Calculated properties

Task: estimate the transition-state theory with Eckart tunneling on PBE0-D3(BJ)//ωB97X-D3(BJ) result for the gas-phase ligand exchange Ni(CH2CHCH2)Cp + SiH2I2 → NiCpI + SiH2ICH2CHCH2 (remark: not checked against measurements; needs a change of spin, so may be far slower; another path, which needs no crossing of spins, may set the rate).
Answer: log10 of the triplet-channel high-pressure limiting rate coefficient in cm³ molecule⁻¹ s⁻¹ at 100 °C -23.7, log10 of the triplet-channel high-pressure limiting rate coefficient in cm³ molecule⁻¹ s⁻¹ at 200 °C -21.8, log10 of the triplet-channel high-pressure limiting rate coefficient in cm³ molecule⁻¹ s⁻¹ at 300 °C -20.5 and log10 of the triplet-channel high-pressure limiting rate coefficient in cm³ molecule⁻¹ s⁻¹ at 400 °C -19.6

Task: estimate the transition-state theory with Eckart tunneling on CCSD(T)//ωB97X-D3(BJ) result for RhH(CO)₄ + GeH₂ → Rh(GeH₃)(CO)₄ (insertion, gas phase) (remark: the same calculation in ωB97M-V missed its lab check on rates; a lower saddle may exist; overstated, as the saddle lies below the reactants; may be far slower at low pressure; its basis overbinds saddles with such heavy atoms, so the barrier is probably too low).
Answer: decadic logarithm of the reaction rate constant in cm³ per molecule per second at 100 °C in the high-pressure limit -9.5, decadic logarithm of the reaction rate constant in cm³ per molecule per second at 200 °C in the high-pressure limit -9.5, decadic logarithm of the reaction rate constant in cm³ per molecule per second at 300 °C in the high-pressure limit -9.7 and decadic logarithm of the reaction rate constant in cm³ per molecule per second at 400 °C in the high-pressure limit -10.1

Task: estimate the transition-state theory with Eckart tunneling on CCSD(T)//ωB97X-D3(BJ) result for the reaction of SnCl₂ with SiHCl₃ to form Sn(SiCl₃)Cl and HCl in the gas phase (remark: not checked against measurements; its basis overbinds saddles with such heavy atoms, so the barrier is probably too low).
Answer: decadic logarithm of the reaction rate constant in cm³ per molecule per second at 100 °C in the high-pressure limit -34.0, decadic logarithm of the reaction rate constant in cm³ per molecule per second at 200 °C in the high-pressure limit -29.9, decadic logarithm of the reaction rate constant in cm³ per molecule per second at 300 °C in the high-pressure limit -27.2 and decadic logarithm of the reaction rate constant in cm³ per molecule per second at 400 °C in the high-pressure limit -25.3

Q: What does transition-state theory with Eckart tunneling on PBE0-D3(BJ)//ωB97X-D3(BJ) give for the reaction of RhCl(PF₃)₂ with SiHCl₃ to form Rh(SiCl₃)(PF₃)₂ and HCl in the gas phase (remark: not checked against measurements; overstated, as the saddle lies below the reactants)?
A: The decadic logarithm of the reaction rate constant in cm³ per molecule per second at 100 °C in the high-pressure limit is -13.0, the decadic logarithm of the reaction rate constant in cm³ per molecule per second at 200 °C in the high-pressure limit is -13.5, the decadic logarithm of the reaction rate constant in cm³ per molecule per second at 300 °C in the high-pressure limit is -13.7 and the decadic logarithm of the reaction rate constant in cm³ per molecule per second at 400 °C in the high-pressure limit is -13.9.

Task: estimate the transition-state theory with Eckart tunneling on PW6B95-D3(BJ)//ωB97X-D3(BJ) result for the gas-phase reaction Ru(dmpd)2 + Si(NH2)4 → Ru(dmpd)(NH2) + Si(NH2)3(CH(C(CH2)(CH3))2) (second reactant: a molecular model of an amino group; surface modeled: silicon nitride; dmpd: 2,4-dimethylpentadienyl) (remark: not checked against measurements; another of the model's groups binds in the highest saddle, which may lie too low; a lower saddle may exist).
Answer: decadic logarithm of the reaction rate constant in cm³ per molecule per second at 100 °C in the high-pressure limit -40.9, decadic logarithm of the reaction rate constant in cm³ per molecule per second at 200 °C in the high-pressure limit -35.5, decadic logarithm of the reaction rate constant in cm³ per molecule per second at 300 °C in the high-pressure limit -32.1 and decadic logarithm of the reaction rate constant in cm³ per molecule per second at 400 °C in the high-pressure limit -29.8

Task: estimate the transition-state theory with Eckart tunneling on ωB97M-V//ωB97X-D3(BJ) result for Nb(CH₃)₃Cl₂ + Zn(C₂H₅)₂ → Nb(C₂H₅)(CH₃)₂Cl₂ + Zn(C₂H₅)(CH₃) (gas-phase ligand exchange) (remark: not checked against measurements; a lower saddle may exist).
Answer: decadic logarithm of the reaction rate constant in cm³ per molecule per second at 100 °C in the high-pressure limit -19.9, decadic logarithm of the reaction rate constant in cm³ per molecule per second at 200 °C in the high-pressure limit -19.2, decadic logarithm of the reaction rate constant in cm³ per molecule per second at 300 °C in the high-pressure limit -18.6 and decadic logarithm of the reaction rate constant in cm³ per molecule per second at 400 °C in the high-pressure limit -18.2

Q: What does transition-state theory with Eckart tunneling on PBE0-D3(BJ)//ωB97X-D3(BJ) give for the gas-phase ligand exchange RhF6 + BCl3 → RhClF5 + BCl2F (remark: not checked against measurements; in ωB97M-V at 300 °C it's limited by collisions, so only an upper bound; overstated, as the saddle lies below the reactants; the pair may be trapped as a complex)?
A: The decadic logarithm of the reaction rate constant in cm³ per molecule per second at 100 °C in the high-pressure limit is -9.6, the decadic logarithm of the reaction rate constant in cm³ per molecule per second at 200 °C in the high-pressure limit is -9.6, the decadic logarithm of the reaction rate constant in cm³ per molecule per second at 300 °C in the high-pressure limit is -9.6 and the decadic logarithm of the reaction rate constant in cm³ per molecule per second at 400 °C in the high-pressure limit is -9.7.

Task: estimate the transition-state theory with Eckart tunneling on PW6B95-D3(BJ)//ωB97X-D3(BJ) result for the protolytic cleavage of a ligand from VCl₄ by (CH₃)₂NNH₂ yielding V(CH₃N(CH₃)NH)Cl₃ and HCl in the gas phase (remark: the same calculation in ωB97M-V missed its lab check on rates; overstated, as the saddle lies below the reactants).
Answer: decadic logarithm of the reaction rate constant in cm³ per molecule per second at 100 °C in the high-pressure limit -12.8, decadic logarithm of the reaction rate constant in cm³ per molecule per second at 200 °C in the high-pressure limit -13.2, decadic logarithm of the reaction rate constant in cm³ per molecule per second at 300 °C in the high-pressure limit -13.5 and decadic logarithm of the reaction rate constant in cm³ per molecule per second at 400 °C in the high-pressure limit -13.6

Q: What does transition-state theory with Eckart tunneling on PW6B95-D3(BJ)//ωB97X-D3(BJ) give for the reaction of W(CH₃)₆ with Si₂H₆ to form W(SiH₃)(CH₃)₅ and SiH₃CH₃ in the gas phase (remark: not checked against measurements; part of the path wasn't followed, so the barrier may be higher)?
A: The decadic logarithm of the reaction rate constant in cm³ per molecule per second at 100 °C in the high-pressure limit is -32.6, the decadic logarithm of the reaction rate constant in cm³ per molecule per second at 200 °C in the high-pressure limit is -29.3, the decadic logarithm of the reaction rate constant in cm³ per molecule per second at 300 °C in the high-pressure limit is -27.2 and the decadic logarithm of the reaction rate constant in cm³ per molecule per second at 400 °C in the high-pressure limit is -25.7.

Q: What does transition-state theory with Eckart tunneling on ωB97M-V//ωB97X-D3(BJ) give for the gas-phase reaction MoH2Cp2 + Si(OOH)(OSiH3)3 → MoH(OOSi(OSiH3)3)Cp2 + H2 (second reactant: a molecular model of a hydroperoxide; surface modeled: silica) (remark: not checked against measurements; another of the model's groups binds in the highest saddle, which may lie too low)?
A: The decadic logarithm of the reaction rate constant in cm³ per molecule per second at 100 °C in the high-pressure limit is -34.4, the decadic logarithm of the reaction rate constant in cm³ per molecule per second at 200 °C in the high-pressure limit is -30.6, the decadic logarithm of the reaction rate constant in cm³ per molecule per second at 300 °C in the high-pressure limit is -28.1 and the decadic logarithm of the reaction rate constant in cm³ per molecule per second at 400 °C in the high-pressure limit is -26.3.

Q: What does transition-state theory with Eckart tunneling on ωB97M-V//ωB97X-D3(BJ) give for the oxidative addition reaction RhCl(CO)₂ + HBr → RhHBrCl(CO)₂ in the gas phase (remark: this method missed its lab check on rates; overstated, as the saddle lies below the reactants; may be far slower at low pressure)?
A: The decadic logarithm of the reaction rate constant in cm³ per molecule per second at 100 °C in the high-pressure limit is -9.9, the decadic logarithm of the reaction rate constant in cm³ per molecule per second at 200 °C in the high-pressure limit is -10.5, the decadic logarithm of the reaction rate constant in cm³ per molecule per second at 300 °C in the high-pressure limit is -10.9 and the decadic logarithm of the reaction rate constant in cm³ per molecule per second at 400 °C in the high-pressure limit is -11.2.

Q: What does transition-state theory with Eckart tunneling on CCSD(T)//ωB97X-D3(BJ) give for the oxidative addition reaction Pt(CH₃)₂(CO)₂ + GeH₄ → PtH(GeH₃)(CH₃)₂(CO)₂ in the gas phase (remark: the same calculation in ωB97M-V missed its lab check on rates; may be far slower at low pressure; its basis overbinds saddles with such heavy atoms, so the barrier is probably too low)?
A: The decadic logarithm of the reaction rate constant in cm³ per molecule per second at 100 °C in the high-pressure limit is -24.9, the decadic logarithm of the reaction rate constant in cm³ per molecule per second at 200 °C in the high-pressure limit is -22.5, the decadic logarithm of the reaction rate constant in cm³ per molecule per second at 300 °C in the high-pressure limit is -21.0 and the decadic logarithm of the reaction rate constant in cm³ per molecule per second at 400 °C in the high-pressure limit is -19.8.

Task: estimate the transition-state theory with Eckart tunneling on PBE0-D3(BJ)//ωB97X-D3(BJ) result for the protolytic elimination of HCl from SiH₂ClNH₂ + NH₃ to form SiH₂(NH₂)₂ in the gas phase (remark: the same calculation in ωB97M-V missed its lab check on rates).
Answer: decadic logarithm of the reaction rate constant in cm³ per molecule per second at 100 °C in the high-pressure limit -18.3, decadic logarithm of the reaction rate constant in cm³ per molecule per second at 200 °C in the high-pressure limit -17.3, decadic logarithm of the reaction rate constant in cm³ per molecule per second at 300 °C in the high-pressure limit -16.6 and decadic logarithm of the reaction rate constant in cm³ per molecule per second at 400 °C in the high-pressure limit -16.1

Task: estimate the transition-state theory with Eckart tunneling on PBE0-D3(BJ)//ωB97X-D3(BJ) result for the homogeneous gas reaction Ti(CH₃)Cl₃ + OH → Ti(CH₂)Cl₃ + H₂O (abstraction route) (remark: not checked against measurements).
Answer: decadic logarithm of the reaction rate constant in cm³ per molecule per second at 100 °C in the high-pressure limit -11.3, decadic logarithm of the reaction rate constant in cm³ per molecule per second at 200 °C in the high-pressure limit -11.4, decadic logarithm of the reaction rate constant in cm³ per molecule per second at 300 °C in the high-pressure limit -11.5 and decadic logarithm of the reaction rate constant in cm³ per molecule per second at 400 °C in the high-pressure limit -11.6

Q: What does transition-state theory with Eckart tunneling on PBE0-D3(BJ)//ωB97X-D3(BJ) give for the homogeneous gas reaction SnCl₂ + SiCl₃ → SnCl + SiCl₄ (abstraction route) (remark: overstated, as the saddle lies below the reactants)?
A: The decadic logarithm of the reaction rate constant in cm³ per molecule per second at 100 °C in the high-pressure limit is -10.6, the decadic logarithm of the reaction rate constant in cm³ per molecule per second at 200 °C in the high-pressure limit is -11.5, the decadic logarithm of the reaction rate constant in cm³ per molecule per second at 300 °C in the high-pressure limit is -12.2 and the decadic logarithm of the reaction rate constant in cm³ per molecule per second at 400 °C in the high-pressure limit is -12.6.

Q: What does transition-state theory with Eckart tunneling on ωB97M-V//ωB97X-D3(BJ) give for the gas-phase protolysis WBr5 + H2O2 → W(OOH)Br4 + HBr (remark: this method missed its lab check on rates; strong spin-orbit coupling is left out)?
A: The decadic logarithm of the reaction rate constant in cm³ per molecule per second at 100 °C in the high-pressure limit is -17.4, the decadic logarithm of the reaction rate constant in cm³ per molecule per second at 200 °C in the high-pressure limit is -16.8, the decadic logarithm of the reaction rate constant in cm³ per molecule per second at 300 °C in the high-pressure limit is -16.4 and the decadic logarithm of the reaction rate constant in cm³ per molecule per second at 400 °C in the high-pressure limit is -16.1.

Q: What does transition-state theory with Eckart tunneling on PW6B95-D3(BJ)//ωB97X-D3(BJ) give for the gas-phase reaction HfCpCl3 + Si(OH)(OSiH3)3 → Hf(OH)Cl3 + Si(OSiH3)3(cyclo[CHCHCHCHCH]) (second reactant: a molecular model of a lone silanol; surface modeled: silica) (remark: not checked against measurements; another of the model's groups binds in the highest saddle, which may lie too low)?
A: The decadic logarithm of the reaction rate constant in cm³ per molecule per second at 100 °C in the high-pressure limit is -34.2, the decadic logarithm of the reaction rate constant in cm³ per molecule per second at 200 °C in the high-pressure limit is -31.0, the decadic logarithm of the reaction rate constant in cm³ per molecule per second at 300 °C in the high-pressure limit is -28.8 and the decadic logarithm of the reaction rate constant in cm³ per molecule per second at 400 °C in the high-pressure limit is -27.2.

Q: What does transition-state theory with Eckart tunneling on PW6B95-D3(BJ)//ωB97X-D3(BJ) give for the gas-phase reaction Ru(C2H5)Cp(CO)2 + Si(NH2)(OSiH3)3 → Ru(NHSi(OSiH3)3)Cp(CO)2 + C2H6 (second reactant: a molecular model of an amino group on oxide; surface modeled: silicon oxynitride) (remark: not checked against measurements)?
A: The decadic logarithm of the reaction rate constant in cm³ per molecule per second at 100 °C in the high-pressure limit is -45.4, the decadic logarithm of the reaction rate constant in cm³ per molecule per second at 200 °C in the high-pressure limit is -39.5, the decadic logarithm of the reaction rate constant in cm³ per molecule per second at 300 °C in the high-pressure limit is -35.6 and the decadic logarithm of the reaction rate constant in cm³ per molecule per second at 400 °C in the high-pressure limit is -32.9.

Q: What does transition-state theory with Eckart tunneling on r2SCAN-D4//ωB97X-D3(BJ) give for the gas-phase reaction of Al(CH₃CH(CH₃)O)(CH₃)F with HF to form Al(CH₃CH(CH₃)O)F₂ and CH₄ (remark: the same calculation in ωB97M-V missed its lab check on rates; overstated, as the saddle lies below the reactants)?
A: The decadic logarithm of the reaction rate constant in cm³ per molecule per second at 100 °C in the high-pressure limit is -9.5, the decadic logarithm of the reaction rate constant in cm³ per molecule per second at 200 °C in the high-pressure limit is -10.0, the decadic logarithm of the reaction rate constant in cm³ per molecule per second at 300 °C in the high-pressure limit is -10.5 and the decadic logarithm of the reaction rate constant in cm³ per molecule per second at 400 °C in the high-pressure limit is -10.8.

Q: What does transition-state theory with Eckart tunneling on ωB97M-V//ωB97X-D3(BJ) give for the gas-phase abstraction B(CH3)3 + NH2 → B(CH2)(CH3)2 + NH3?
A: The decadic logarithm of the reaction rate constant in cm³ per molecule per second at 100 °C in the high-pressure limit is -15.9, the decadic logarithm of the reaction rate constant in cm³ per molecule per second at 200 °C in the high-pressure limit is -15.3, the decadic logarithm of the reaction rate constant in cm³ per molecule per second at 300 °C in the high-pressure limit is -14.9 and the decadic logarithm of the reaction rate constant in cm³ per molecule per second at 400 °C in the high-pressure limit is -14.5.

Task: estimate the transition-state theory with Eckart tunneling on PW6B95-D3(BJ)//ωB97X-D3(BJ) result for the gas-phase reaction MoO₂(acac)2 + HI ⟶ MoO(acac)2(OH)I, an addition (acac: acetylacetonate) (remark: not checked against measurements; may be far slower at low pressure).
Answer: decadic logarithm of the reaction rate constant in cm³ per molecule per second at 100 °C in the high-pressure limit -22.0, decadic logarithm of the reaction rate constant in cm³ per molecule per second at 200 °C in the high-pressure limit -20.4, decadic logarithm of the reaction rate constant in cm³ per molecule per second at 300 °C in the high-pressure limit -19.3 and decadic logarithm of the reaction rate constant in cm³ per molecule per second at 400 °C in the high-pressure limit -18.5

Task: estimate the transition-state theory with Eckart tunneling on r2SCAN-D4//ωB97X-D3(BJ) result for the gas-phase reaction Ru(C2H5)Cp(CO)2 + Si(CH3)(OSiH3)3 → Ru(C2H5)(CH3)(CO)2 + Si(OSiH3)3(cyclo[CHCHCHCHCH]) (second reactant: a molecular model of a methyl; surface modeled: a low-k organosilicate) (remark: not checked against measurements; another of the model's groups binds in the highest saddle, which may lie too low; part of the path wasn't followed, so the barrier may be higher).
Answer: decadic logarithm of the reaction rate constant in cm³ per molecule per second at 100 °C in the high-pressure limit -53.8, decadic logarithm of the reaction rate constant in cm³ per molecule per second at 200 °C in the high-pressure limit -46.1, decadic logarithm of the reaction rate constant in cm³ per molecule per second at 300 °C in the high-pressure limit -41.0 and decadic logarithm of the reaction rate constant in cm³ per molecule per second at 400 °C in the high-pressure limit -37.4

Q: What does transition-state theory with Eckart tunneling on PW6B95-D3(BJ)//ωB97X-D3(BJ) give for the protolytic elimination of CH₄ from AlH(CH₃)₂ + HBr to form AlH(CH₃)Br in the gas phase (remark: the same calculation in ωB97M-V missed its lab check on rates)?
A: The decadic logarithm of the reaction rate constant in cm³ per molecule per second at 100 °C in the high-pressure limit is -13.0, the decadic logarithm of the reaction rate constant in cm³ per molecule per second at 200 °C in the high-pressure limit is -12.9, the decadic logarithm of the reaction rate constant in cm³ per molecule per second at 300 °C in the high-pressure limit is -12.9 and the decadic logarithm of the reaction rate constant in cm³ per molecule per second at 400 °C in the high-pressure limit is -12.8.

Q: What does transition-state theory with Eckart tunneling on ωB97M-V//ωB97X-D3(BJ) give for Rh(Me-amd)(CO)₂ + N₂H₄ → Rh(NH₂NH)(CO)₂ + HMe-amd (gas phase) (HMe-amd: N,N'-dimethylacetamidine, Me-amd: N,N'-dimethylacetamidinate) (remark: this method missed its lab check on rates; overstated, as the saddle lies below the reactants)?
A: The decadic logarithm of the reaction rate constant in cm³ per molecule per second at 100 °C in the high-pressure limit is -13.8, the decadic logarithm of the reaction rate constant in cm³ per molecule per second at 200 °C in the high-pressure limit is -13.3, the decadic logarithm of the reaction rate constant in cm³ per molecule per second at 300 °C in the high-pressure limit is -13.5 and the decadic logarithm of the reaction rate constant in cm³ per molecule per second at 400 °C in the high-pressure limit is -13.7.

Task: estimate the transition-state theory with Eckart tunneling on ωB97M-V//ωB97X-D3(BJ) result for W(CH₃)₆ + Zn(C₂H₅)₂ → W(C₂H₅)(CH₃)₅ + Zn(C₂H₅)(CH₃) (gas-phase ligand exchange) (remark: not checked against measurements; overstated, as the saddle lies below the reactants).
Answer: decadic logarithm of the reaction rate constant in cm³ per molecule per second at 100 °C in the high-pressure limit -18.9, decadic logarithm of the reaction rate constant in cm³ per molecule per second at 200 °C in the high-pressure limit -18.5, decadic logarithm of the reaction rate constant in cm³ per molecule per second at 300 °C in the high-pressure limit -18.3 and decadic logarithm of the reaction rate constant in cm³ per molecule per second at 400 °C in the high-pressure limit -18.1

Q: What does transition-state theory with Eckart tunneling on CCSD(T)//ωB97X-D3(BJ) give for the protolytic elimination of HCl from CrO₂Cl₂ + CH₃OH to form CrO₂(CH₃O)Cl in the gas phase (remark: the same calculation in ωB97M-V missed its lab check on rates; its basis overbinds saddles with such heavy atoms, so the barrier is probably too low)?
A: The decadic logarithm of the reaction rate constant in cm³ per molecule per second at 100 °C in the high-pressure limit is -21.9, the decadic logarithm of the reaction rate constant in cm³ per molecule per second at 200 °C in the high-pressure limit is -20.3, the decadic logarithm of the reaction rate constant in cm³ per molecule per second at 300 °C in the high-pressure limit is -19.2 and the decadic logarithm of the reaction rate constant in cm³ per molecule per second at 400 °C in the high-pressure limit is -18.4.

Q: What does transition-state theory with Eckart tunneling on ωB97M-V//ωB97X-D3(BJ) give for the gas-phase abstraction Ru(PhEt)(chd) + F → Ru(cyclo[C(CHCH3)CHCHCHCHCH])(chd) + HF (PhEt: ethylbenzene, chd: 1,3-cyclohexadiene) (remark: not checked against measurements; in ωB97M-V at 300 °C it's limited by collisions, so only an upper bound; overstated, as the saddle lies below the reactants)?
A: The decadic logarithm of the reaction rate constant in cm³ per molecule per second at 100 °C in the high-pressure limit is -9.3, the decadic logarithm of the reaction rate constant in cm³ per molecule per second at 200 °C in the high-pressure limit is -9.2, the decadic logarithm of the reaction rate constant in cm³ per molecule per second at 300 °C in the high-pressure limit is -9.2 and the decadic logarithm of the reaction rate constant in cm³ per molecule per second at 400 °C in the high-pressure limit is -9.2.

Q: What does transition-state theory with Eckart tunneling on CCSD(T)//ωB97X-D3(BJ) give for the gas-phase abstraction Nb(CH3)3Cl2 + Cl → Nb(CH2)(CH3)2Cl2 + HCl (remark: not checked against measurements; its basis overbinds saddles with such heavy atoms, so the barrier is probably too low)?
A: The decadic logarithm of the reaction rate constant in cm³ per molecule per second at 100 °C in the high-pressure limit is -10.2, the decadic logarithm of the reaction rate constant in cm³ per molecule per second at 200 °C in the high-pressure limit is -10.5, the decadic logarithm of the reaction rate constant in cm³ per molecule per second at 300 °C in the high-pressure limit is -10.6 and the decadic logarithm of the reaction rate constant in cm³ per molecule per second at 400 °C in the high-pressure limit is -10.6.

Q: What does transition-state theory with Eckart tunneling on CCSD(T)//ωB97X-D3(BJ) give for the oxidative addition reaction MoBr₄ + CH₃OH → MoH(CH₃O)Br₄ in the gas phase (remark: the same calculation in ωB97M-V missed its lab check on rates; spin-contaminated; needs a change of spin, so may be far slower; may be far slower at low pressure; its basis overbinds saddles with such heavy atoms, so the barrier is probably too low)?
A: The log10 of the high-pressure-limit rate constant (cm³ molecule⁻¹ s⁻¹) for the singlet pathway at 100 °C is -38.6, the log10 of the high-pressure-limit rate constant (cm³ molecule⁻¹ s⁻¹) for the singlet pathway at 200 °C is -33.4, the log10 of the high-pressure-limit rate constant (cm³ molecule⁻¹ s⁻¹) for the singlet pathway at 300 °C is -29.9 and the log10 of the high-pressure-limit rate constant (cm³ molecule⁻¹ s⁻¹) for the singlet pathway at 400 °C is -27.5.

Q: What does transition-state theory with Eckart tunneling on PW6B95-D3(BJ)//ωB97X-D3(BJ) give for the gas-phase abstraction Rh(EtCp)(CO)2 + O → Rh(cyclo[C(CH2CH2)CHCHCHCH])(CO)2 + OH (remark: not checked against measurements; overstated, as the saddle lies below the reactants)?
A: The decadic logarithm of the reaction rate constant in cm³ per molecule per second at 100 °C in the high-pressure limit is -9.3, the decadic logarithm of the reaction rate constant in cm³ per molecule per second at 200 °C in the high-pressure limit is -9.6, the decadic logarithm of the reaction rate constant in cm³ per molecule per second at 300 °C in the high-pressure limit is -9.9 and the decadic logarithm of the reaction rate constant in cm³ per molecule per second at 400 °C in the high-pressure limit is -10.2.

Q: What does transition-state theory with Eckart tunneling on ωB97M-V//ωB97X-D3(BJ) give for the gas-phase abstraction Nb((CH3)3CN)(N(CH3)2)3 + CH3 → Nb((CH3)3CN)(CH3NCH2)(N(CH3)2)2 + CH4 (remark: not checked against measurements)?
A: The decadic logarithm of the reaction rate constant in cm³ per molecule per second at 100 °C in the high-pressure limit is -17.2, the decadic logarithm of the reaction rate constant in cm³ per molecule per second at 200 °C in the high-pressure limit is -16.3, the decadic logarithm of the reaction rate constant in cm³ per molecule per second at 300 °C in the high-pressure limit is -15.7 and the decadic logarithm of the reaction rate constant in cm³ per molecule per second at 400 °C in the high-pressure limit is -15.3.

Q: What does transition-state theory with Eckart tunneling on r2SCAN-D4//ωB97X-D3(BJ) give for the gas-phase ligand exchange MoO₂F₂ + (CH₃)₃CNH₂ → MoO₂((CH₃)₃CNH)F + HF (remark: the same calculation in ωB97M-V missed its lab check on rates)?
A: The decadic logarithm of the reaction rate constant in cm³ per molecule per second at 100 °C in the high-pressure limit is -17.7, the decadic logarithm of the reaction rate constant in cm³ per molecule per second at 200 °C in the high-pressure limit is -17.2, the decadic logarithm of the reaction rate constant in cm³ per molecule per second at 300 °C in the high-pressure limit is -16.9 and the decadic logarithm of the reaction rate constant in cm³ per molecule per second at 400 °C in the high-pressure limit is -16.6.